First-principles data

r2SCAN gives HfZr2Rh5 (Pbam) an imaginary part of the interband dielectric function at 3 eV of 20 and an imaginary part of the interband dielectric function at 5 eV of 14.
r2SCAN gives SrIn3 (#194) a L* of 87, an a* coordinate in CIELAB color space of 0.00, a b* value of 6 and a metric chroma C*_ab of 6.
r2SCAN predicts that Sc3AuGa2 (#123) has a computed band gap with SOC of 0.00 eV.
r²SCAN shifted to the HSE06 gap gives Li2MgNpSe4 (#10) a principal index of refraction at λ = 589 nm with vibration direction 39° from c of 2.71, a b-axis refractive index at 589 nm of 2.92 and a refractive index at 589 nm in a direction 20° from the a axis of 2.96.